Computed values

LDA on r2SCAN+rVV10 geometries run on RuO2/o-Hf0.5Zr0.5O2/RuO2 stack in short circuit ((001)-oriented Pca2_1 film, O-terminated (100) electrodes), 8 cation planes thick, ordered alloy, rutile RuO2 strained to fit the film, abrupt single-domain model, polarization counted from cubic fluorite, with 1 O removed for each outermost cation at its top interface, polarized toward the top interface (remark: not checked against measurements; an electrode reconstructed; sensitive to spin in the reference capacitor; the reference film became distorted at an interface) finished: change in conduction band offset at the top electrode relative to the stoichiometric interface = 0.27 eV
r2SCAN+rVV10 run on short-circuited Mo(110)/Pca2_1-Hf0.5Zr0.5O2(001)/Mo(110) heterostructure, 8 cation planes thick, ordered alloy, bcc Mo strained to fit the film, single domain, polarization counted from cubic fluorite, with Sn in place of all the outermost cations at its top interface, polarized toward the top interface (remark: not checked against measurements; an interface reacted) finished: change in conduction band offset at the top electrode relative to the stoichiometric interface = 0.19 eV
PBEsol on r2SCAN+rVV10 geometries run on a shorted capacitor of wurtzite Al0.67Sc0.33N (0001) between Ti-ended TiN(111) electrodes, 8 cation planes thick, ordered alloy with zigzag chains of the rarer cation, rock-salt TiN strained to fit the film, abrupt single-domain model, with Sc in place of all the outermost cations at its top interface, polarized away from the top interface (remark: not checked against measurements; the electrode is strained by up to 5.6%; carriers spilled into the film in r2SCAN+rVV10, so barriers and fields reflect a pinned band edge, not the interface) finished: change in conduction band offset at the top electrode relative to the stoichiometric interface = -1.15 eV
RPBE on r2SCAN+rVV10 geometries run on short-circuited W(110)/Pca2_1-Hf0.5Zr0.5O2(001)/W(110) heterostructure, 8 cation planes thick, ordered alloy, bcc W strained to the film, abrupt single-domain model, polarization referenced to cubic fluorite, at the top interface all outermost cations replaced by V and 1/2 O added per outermost cation, P pointing away from the top interface (remark: not checked against measurements; sensitive to spin) finished: change in conduction band offset at the top electrode relative to the stoichiometric interface = 0.45 eV
r2SCAN+rVV10 run on short-circuited Mo(110)/wurtzite Al0.67Sc0.33N(0001)/Mo(110) capacitor, 8 cation planes thick, ordered alloy with zigzag chains of the rarer cation, bcc Mo strained to fit the film, single domain, with 1/3 F added for each outermost cation at its top interface, polarized toward the top interface (remark: not checked against measurements) finished: change in conduction band offset at the top electrode relative to the stoichiometric interface = -0.05 eV
r2SCAN+rVV10 run on ferroelectric orthorhombic (Pca2_1) Hf0.5Zr0.5O2(111) sandwiched between short-circuited Rh(111) electrodes, 6 cation planes thick, ordered alloy, fcc Rh strained to fit the film, abrupt single-domain model, polarization counted from cubic fluorite, with 1/2 N added for each outermost cation at its top interface, polarized away from the top interface (remark: not checked against measurements) finished: change in conduction band offset at the top electrode relative to the stoichiometric interface = 0.60 eV
PBEsol on r2SCAN+rVV10 geometries run on a shorted capacitor of polar (Pca21) Hf0.5Zr0.5O2 (111) between Pt(111) electrodes, 6 cation planes thick, ordered alloy, fcc Pt strained to fit the film, abrupt single-domain model, polarization counted from cubic fluorite, with Ta in place of all the outermost cations and 1/2 O added for each outermost cation at its top interface, polarized away from the top interface (remark: not checked against measurements; an electrode reconstructed; an electrode reconstructed in the reference capacitor) finished: change in conduction band offset at the top electrode relative to the stoichiometric interface = -0.51 eV
r2SCAN+rVV10 run on IrO2/o-Hf0.5Zr0.5O2/IrO2 stack in short circuit ((001)-oriented Pca2_1 film, O-terminated (100) electrodes), 8 cation planes thick, ordered alloy, rutile IrO2 strained to fit the film, abrupt single-domain model, polarization counted from cubic fluorite, with 1/2 O removed and 1/2 F added for each outermost cation at its top interface, polarized toward the top interface (remark: not checked against measurements; an electrode reconstructed; the film became distorted at an interface; the reference film became distorted at an interface) finished: change in conduction band offset at the top electrode relative to the stoichiometric interface = 0.12 eV
r2SCAN+rVV10 run on short-circuited W(110)/Pca2_1-HfO2(001)/W(110) heterostructure, 8 cation planes thick, bcc W strained to fit the film, abrupt single-domain model, polarization counted from cubic fluorite, with 1/2 O added and 1/2 H added for each outermost cation at its top interface, polarized toward the top interface (remark: not checked against measurements) finished: change in conduction band offset at the top electrode relative to the stoichiometric interface = -0.29 eV
TASK on r2SCAN+rVV10 geometries run on TiN/o-Hf0.5Zr0.5O2/TiN stack in short circuit ((001)-oriented Pca2_1 film, Ti-terminated (111) electrodes), 8 cation planes thick, ordered alloy, rock-salt TiN strained to fit the film, single domain, polarization counted from cubic fluorite, with Si in place of all the outermost cations at its top interface, polarized toward the top interface (remark: not checked against measurements; an interface reacted; the reference film became distorted at an interface) finished: change in conduction band offset at the top electrode relative to the stoichiometric interface = 0.04 eV
LDA on r2SCAN+rVV10 geometries run on RuAl(110)/Pca2_1-Hf0.5Zr0.5O2(001)/RuAl(110) heterostructure under short-circuit boundary conditions, d = 8 cation planes, ordered, CsCl-type RuAl strained to the film, ideal abrupt interfaces, one domain, P counted from cubic fluorite, top-interface coverage of 1/2 added H per outermost cation, polarized away from the top interface (remark: not checked against measurements) finished: change in conduction band offset at the top electrode relative to the stoichiometric interface = -0.11 eV
PBEsol on r2SCAN+rVV10 geometries run on a shorted capacitor of wurtzite Al0.67Sc0.33N (0001) between Ru(0001) electrodes, 8 cation planes thick, ordered alloy with zigzag chains of the rarer cation, hcp Ru strained to fit the film, abrupt single-domain model, with 2/3 N added for each outermost cation at its top interface, polarized toward the top interface (remark: not checked against measurements) finished: change in conduction band offset at the top electrode relative to the stoichiometric interface = 0.33 eV
TASK on r2SCAN+rVV10 geometries run on ferroelectric orthorhombic (Pca2_1) Hf0.5Zr0.5O2(111) sandwiched between short-circuited Ir(111) electrodes, 6 cation planes thick, ordered alloy, fcc Ir strained to fit the film, abrupt single-domain model, polarization counted from cubic fluorite, with 1/2 H added for each outermost cation at its top interface, polarized toward the top interface (remark: not checked against measurements) finished: change in conduction band offset at the top electrode relative to the stoichiometric interface = -0.27 eV
RPBE on r2SCAN+rVV10 geometries run on short-circuited Ru(0001)/Pca2_1-Hf0.5Zr0.5O2(111)/Ru(0001) heterostructure, 6 cation planes thick, ordered alloy, hcp Ru strained to fit the film, abrupt single-domain model, polarization counted from cubic fluorite, with Zr in place of all the outermost cations at its top interface, polarized toward the top interface (remark: not checked against measurements) finished: change in conduction band offset at the top electrode relative to the stoichiometric interface = 0.08 eV
RPBE on r2SCAN+rVV10 geometries run on short-circuited W(110)/wurtzite Al0.67Sc0.33N(0001)/W(110) capacitor, 8 cation planes thick, ordered alloy with zigzag chains of the rarer cation, bcc W strained to fit the film, abrupt single-domain model, with 2/3 N added for each outermost cation at its top interface, polarized away from the top interface (remark: not checked against measurements; an electrode reconstructed) finished: change in conduction band offset at the top electrode relative to the stoichiometric interface = 0.86 eV
LDA on r2SCAN+rVV10 geometries run on a shorted capacitor of polar (Pca21) ZrO2 (001) between Ti-ended TiN(111) electrodes, 8 cation planes thick, rock-salt TiN strained to fit the film, abrupt single-domain model, polarization counted from cubic fluorite, with 1/2 O added and 1/2 H added for each outermost cation at its top interface, polarized away from the top interface (remark: not checked against measurements; a band edge is near the Fermi level in r2SCAN+rVV10, so carriers may spill into the film; electrons in the film probably pin an interface's barrier; a band edge is near the Fermi level in r2SCAN+rVV10, so carriers may spill into the film in the reference capacitor; electrons in the film probably pin an interface's barrier in the reference capacitor) finished: change in conduction band offset at the top electrode relative to the stoichiometric interface = 0.01 eV